Task: estimate the GFN1-xTB (tight binding) result for α-CV₂ (uniaxial [100] strain of +2%).
Answer: strain-induced change in total energy 3.071 meV/atom and applied uniaxial stress (σ > 0 for tension) 2.265 GPa

Q: What does hybrid DFT (HSE06) give for Ba₂HgSe₂F₂ in P-4m2, no. 115?
A: The calculated minimum direct energy gap is 2.144 eV.

Q: What does DFT (PBEsol) give for PbAg₂GeO₄ in I222, no. 23 (under 12 GPa pressure)?
A: The volume is 13.1 Å³ per atom.

Q: What does PET-MAD-S 1.6 (machine-learned potential) give for Ag3InAl2Se6 in I-4?
A: The incompressibility is 52 GPa.